Computed values

Crystal	Symmetry	Case	Method	Remark	Result
C7Si	P-42m, No. 111	neutral H_{i}, (001)-oriented, in-plane biaxial strain of +0.8%, supercell size 32 atoms	PW91	-	net magnetic moment of the simulation cell (spin only) 1 Bohr magnetons; maximum local spin moment 0.368 Bohr magnetons
scheelite-type O4SrW	-	N_{O}, substitution level 1/16	r2SCAN	-	net magnetic moment of the simulation cell (spin only) 1 Bohr magnetons; maximum local spin moment 0.551 Bohr magnetons
O6TeW	R-3, No. 148	vanadium incorporated on the Te sublattice, (0001) biaxial strain ε_∥ = +1% (ordered-cell indexing), 1 of 4 sublattice sites	PBE	doubtful	net magnetic moment of the simulation cell (spin only) 0.431 Bohr magnetons; maximum local spin moment 0.088 Bohr magnetons
Hf2O8TiZr	Pmm2, No. 25	N_{O} (site 6 of 8), doped with 12.5% nitrogen	PBE	-	net magnetic moment of the simulation cell (spin only) 1 Bohr magnetons
W2S3Se	Pmn21	Bi substituting for Se, 1 in 4	PBE+D3(BJ)	doubtful: the moment doesn't fit the electron count, so bands are partly filled on this k-mesh	net magnetic moment of the simulation cell (spin only) 0.733 Bohr magnetons; maximum local spin moment 0.114 Bohr magnetons
β-Ge3N4	P63/m	neutral Ge interstitial, 42-atom cell	PBE	doubtful: the moment doesn't fit the electron count, so bands are partly filled on this k-mesh	net magnetic moment of the simulation cell (spin only) 0.778 Bohr magnetons; maximum local spin moment 0.144 Bohr magnetons
orthorhombic BaSi2	-	Al_{Si} (site 1 of 3), substitution level 1/16	WC	doubtful: the moment doesn't fit the electron count, so bands are partly filled on this k-mesh	net magnetic moment of the simulation cell (spin only) 0.545 Bohr magnetons; maximum local spin moment 0.108 Bohr magnetons
MgO3Zn2	R3, No. 146	Cu_{Zn} (site 2 of 2), substitution level 1/8	PBE	-	net magnetic moment of the simulation cell (spin only) 1 Bohr magnetons; maximum local spin moment 0.587 Bohr magnetons
spinel MnSc2Se4	-	neutral V_{Mn}, 28-site supercell	r2SCAN	-	net magnetic moment of the simulation cell (spin only) 13 Bohr magnetons; maximum local spin moment 4.294 Bohr magnetons
AlGa2O6Sc	Cm, No. 8	neutral V_{Ga} (site 2 of 2), 30-site supercell	revPBE	-	net magnetic moment of the simulation cell (spin only) 3 Bohr magnetons; maximum local spin moment 0.647 Bohr magnetons
AlN3ScY	P3m1, No. 156	neutral V_{N} (next to 3 Sc and 3 Y), 24-site supercell	revPBE	doubtful	net magnetic moment of the simulation cell (spin only) 0.003 Bohr magnetons; maximum local spin moment 0.000 Bohr magnetons
HfO8Si2Zr	I-4, No. 82	P_{O} (site 1 of 2), substitution level 1/16	PBEsol	-	net magnetic moment of the simulation cell (spin only) 1 Bohr magnetons; maximum local spin moment 0.291 Bohr magnetons
GeO8Si2Ti	Immm, No. 71	F_{O} (next to 2 Si and 1 Ti), substitution level 1/24	r2SCAN	-	net magnetic moment of the simulation cell (spin only) 0.999 Bohr magnetons; maximum local spin moment 0.316 Bohr magnetons
Ge2N4Si	Cc, No. 9	neutral V_{Si}, 28-site supercell	r²SCAN+D3(BJ)	-	net magnetic moment of the simulation cell (spin only) 4 Bohr magnetons; maximum local spin moment 0.566 Bohr magnetons
Y2ScInN4	R3m	C substituting for N (next to 3 In and 3 Y), 6.25% C	PBEsol	doubtful	net magnetic moment of the simulation cell (spin only) 0.151 Bohr magnetons; maximum local spin moment 0.032 Bohr magnetons
AlAs	-	Hg_{Al}, substitution level 1/27	r²SCAN+D3(BJ)	doubtful	net magnetic moment of the simulation cell (spin only) 0.250 Bohr magnetons; maximum local spin moment 0.019 Bohr magnetons
S2SeZn3	Cm, No. 8	Sb_{S} (site 1 of 4), doped with 8.33% antimony	r2SCAN	-	net magnetic moment of the simulation cell (spin only) 0.999 Bohr magnetons; maximum local spin moment 0.249 Bohr magnetons
AlPO4	I-4	Pb substituting for Al, under -1% of biaxial strain in the (001) plane, 1 in 8	PBEsol	-	net magnetic moment of the simulation cell (spin only) 1 Bohr magnetons; maximum local spin moment 0.123 Bohr magnetons
ordered Mg0.5Zn0.5O	Pmn2_1, No. 31	Ag_{Zn}, substitution level 1/8	r2SCAN	-	net magnetic moment of the simulation cell (spin only) 1 Bohr magnetons; maximum local spin moment 0.319 Bohr magnetons
Cl3Cs2F3Tl2	R3m, No. 160	neutral V_{Cl}, 30-site supercell	r2SCAN	-	net magnetic moment of the simulation cell (spin only) 1 Bohr magnetons; maximum local spin moment 0.159 Bohr magnetons
ordered AlP0.2As0.8	Cm, No. 8	neutral V_{As} (site 4 of 4), 30-site supercell	PBEsol	doubtful: the moment doesn't fit the electron count, so bands are partly filled on this k-mesh	net magnetic moment of the simulation cell (spin only) 0.715 Bohr magnetons; maximum local spin moment 0.030 Bohr magnetons
InAl2Sb3	I-4m2	neutral H interstitial, 30-atom cell	r2SCAN	-	net magnetic moment of the simulation cell (spin only) 1 Bohr magnetons; maximum local spin moment 0.215 Bohr magnetons
ordered Ga0.25Al0.75N	P3m1, No. 156	neutral V_{Al} (site 1 of 3), (0001)-oriented, in-plane biaxial strain of +3%, supercell size 32 atoms	PBEsol	-	net magnetic moment of the simulation cell (spin only) 1.062 Bohr magnetons; maximum local spin moment 0.399 Bohr magnetons
SSeSn	P3m1, No. 156	Bi_{Se}, (0001)-oriented, in-plane biaxial strain of -1.2%, 1 of 9 sites doped	HSEsol	doubtful	net magnetic moment of the simulation cell (spin only) 1 Bohr magnetons
Sr2NiTeO6	I4/m	Ca substituting for Sr, 1 in 10	r²SCAN+rVV10	not the ground state	net magnetic moment of the simulation cell (spin only) 10 Bohr magnetons; maximum local spin moment 1.668 Bohr magnetons
CdI2-type MgBr2	P-3m1	Te substituting for Br, under -0.5% of biaxial strain in the (0001) plane, 1 in 18	PBE+D3(BJ)	-	net magnetic moment of the simulation cell (spin only) 1 Bohr magnetons; maximum local spin moment 0.309 Bohr magnetons
Ge5Si	P3m1, No. 156	P_{Si}, substitution level 1/4	PBEsol	doubtful	net magnetic moment of the simulation cell (spin only) 0.322 Bohr magnetons; maximum local spin moment 0.039 Bohr magnetons
cubic perovskite F3MgRb	-	neutral V_{Rb}, 35-site supercell	PBE	-	net magnetic moment of the simulation cell (spin only) 1 Bohr magnetons; maximum local spin moment 0.055 Bohr magnetons
ReO3-type AlF3	-	neutral V_{F}, 32-site supercell	PBE+D3(BJ)	-	net magnetic moment of the simulation cell (spin only) 1 Bohr magnetons; maximum local spin moment 0.076 Bohr magnetons
AlGaZnO4	Imma	Sb substituting for Zn, 1 in 4	r²SCAN+rVV10	-	net magnetic moment of the simulation cell (spin only) 1 Bohr magnetons; maximum local spin moment 0.098 Bohr magnetons
elpasolite (AlF6K2Na)	-	neutral V_{F}, 40-site supercell	PBE+D3	-	net magnetic moment of the simulation cell (spin only) 1 Bohr magnetons; maximum local spin moment 0.106 Bohr magnetons
Al4Ga3P7	R3m, No. 160	Sn_{P} (site 4 of 7), doped with 3.57% tin	BLYP	doubtful: the moment doesn't fit the electron count, so bands are partly filled on this k-mesh	net magnetic moment of the simulation cell (spin only) 0.549 Bohr magnetons; maximum local spin moment 0.179 Bohr magnetons